[DFT-PBE] Cd8S4Te3Se (space group P3m1): excess enthalpy over a mechanical mixture of P3m1 Cd2SSe and P3m1 Cd2STe = 1.597 meV per atom